Calculated properties

Crystal & Space group & Theory & Result \\
\hline
Hg2 Mo1 O4 & Pc, no. 7 & HSE06 & calculated least direct gap 3.45 eV; calculated band gap with spin-orbit coupling 2.93 eV; density 7.75 g/cm³; energy above competing phases 69 meV/atom \\
Cu1 O4 V1 Zn1 & C2221, no. 20 & r2SCAN+U & calculated least direct gap 0.97 eV \\